Calculated properties

| compound | symmetry | case | method | κL,c (600 K, BTE, HSE06) [W/m-K] |
|---|---|---|---|---|
| IrSb₂ | P2₁/c, #14 | temperature: 600 | HSE06 | 11.16 |
| rock-salt CaO | Fm-3m | temperature: 600 | HSE06 | 11.25 |